Computed values

1. VWCr2 (P4/mmm), Ta_W, 1 in 8: HSE06 electronic DOS in a window of about ±0.4 eV centered on the Fermi energy 0.508 states/eV per atom
2. NbTe5 (Cmcm), Ta_Nb, 1 in 6: r2SCAN+rVV10 (remark: doubtful: the cells may differ in a second way, such as a distortion that only some of them made, so their differences needn't come from the stated change) electronic DOS in a window of about ±0.4 eV centered on the Fermi energy 0.396 states/eV per atom
3. Hf4Zr2CN5 (C2/m): LDA electronic DOS in a window of about ±0.4 eV centered on the Fermi energy 0.285 states/eV per atom
4. Ag2CuAl2 (R3m): HSE06 electronic DOS in a window of about ±0.4 eV centered on the Fermi energy 0.251 states/eV per atom
5. Ti4AlC3 (P6_3/mmc), Ni_Al, 25% Ni: r²SCAN electronic DOS in a window of about ±0.4 eV centered on the Fermi energy 0.300 states/eV per atom
6. HfZrGe2As2 (P4mm), neutral Zr_Hf, 24-atom cell: TASK electronic DOS in a window of about ±0.4 eV centered on the Fermi energy 0.277 states/eV per atom
7. CoNi3Si4 (R3), neutral Si_Ni, 32-atom cell: r²SCAN electronic DOS in a window of about ±0.4 eV centered on the Fermi energy 0.365 states/eV per atom
8. Ti4GaAlN2 (P-6m2), neutral V_Al, 32-atom cell: HSE06 electronic DOS in a window of about ±0.4 eV centered on the Fermi energy 0.364 states/eV per atom
9. HfTiMn4 (F-43m): optB88-vdW electronic DOS in a window of about ±0.4 eV centered on the Fermi energy 1.268 states/eV per atom, spin polarisation of the electronic states near the Fermi level 24.64 %, maximum site-projected spin moment 0.815 μ_B
10. Sc5SbBi4 (Immm), neutral Cu_i, 30-atom cell: OFR2 electronic DOS in a window of about ±0.4 eV centered on the Fermi energy 0.233 states/eV per atom
11. Ba2TaNbO6 (Fm-3m): LDA electronic DOS in a window of about ±0.4 eV centered on the Fermi energy 0.254 states/eV per atom
12. Ta2Ni3 (P4/nmm), vanadium at the tantalum position (10-fold site), 1 in 16: HSE06 electronic DOS in a window of about ±0.4 eV centered on the Fermi energy 0.333 states/eV per atom
13. ZrIrCoZn (F-43m): mBEEF (remark: doubtful: a missing or small moment may come from starting with too little spin, or none) electronic DOS in a window of about ±0.4 eV centered on the Fermi energy 0.347 states/eV per atom
14. YW4O12 (I4/mmm): rMS-RPBEl electronic DOS in a window of about ±0.4 eV centered on the Fermi energy 0.206 states/eV per atom
15. Re3Fe3Ga2 (Pmmm): PBEsol electronic DOS in a window of about ±0.4 eV centered on the Fermi energy 0.942 states/eV per atom, spin polarisation of the electronic states near the Fermi level -16.63 %, maximum site-projected spin moment 2.279 μ_B
16. TaVSi (P-62m), neutral vanadium on the silicon site (9-fold site), 27-atom cell: PBEsol electronic DOS in a window of about ±0.4 eV centered on the Fermi energy 0.795 states/eV per atom, cell spin magnetic moment 0.000 μ_B, maximum site-projected spin moment 0.000 μ_B